Calculated properties

## film of CuPd (110) on scheelite-type YLF (101)
r²SCAN+rVV10 with HSE06 band edges results
electron barrier: 4.46 eV

## film of LaCuO₃ (01-12) on antimony (0001)
r²SCAN+rVV10 results
work of separation: 1.97 J/m²
shortest distance across: 1.97 Å
contact potential: 2.08 eV

## trichromium silicide deposited on SiGe (110)
r²SCAN with HSE06 band edges results
electron barrier: 0.44 eV
hole barrier: 0.59 eV

## HfTa/amorphous hafnium oxide interface
r2SCAN meta-GGA results
remark: a learned potential made the glass; this method failed a lab check: effective work function on HfO₂
effective work function: 3.596 eV

## amorphous Ca₀.₇Zr₀.₃O₁.₃ on top of 4H-SiC
r2SCAN meta-GGA results
remark: a learned potential made the glass
insulator density: 3.499 g/cm³
insulator's optical permittivity: 3.397

## film of ferroelectric orthorhombic zirconia (110) on cubic lanthanum aluminate (110)
r²SCAN+rVV10 results
work of separation: 2.27 J/m²
shortest distance across: 2.03 Å
interface dipole: -0.56 eV

## film of zirconium monosilicide (010) on Pb₂OClF (010)
r²SCAN+rVV10 results
remark: this method failed a lab check: work of separation
work of separation: 0.38 J/m²

## film of tantalum dioxide (100) on lanthanum oxychloride (001)
r²SCAN+rVV10 results
shortest distance across: 2.46 Å
interface dipole: 0.51 eV

## crystalline tungsten carbide/amorphous hafnium silicate interface, with 2 interfacial O atoms per nm²
r2SCAN meta-GGA results
remark: a learned potential made the glass
work function of the parted electrode: 5.070 eV
unrelaxed work of separation: 1.409 J/m²

## hafnium diboride deposited on 3C-SiC (001)
r²SCAN with HSE06 band edges results
remark: this method failed its lab check
electron barrier: 0.60 eV
hole barrier: 1.63 eV

## NiSi(100)/Si(111) junction with Pt replacing Ni at the interface, 1.3×10¹⁴ per cm²
HSE06 hybrid DFT results
remark: the contact is strongly strained; an idealized interface; the same calculation in r2SCAN failed its lab check
segregation energy (from the interior of NiSi): -0.62 eV

## film of rhenium (0001) on titanium dioxide (101) (rutile type)
r²SCAN+rVV10 with HSE06 band edges results
electron barrier: 0.60 eV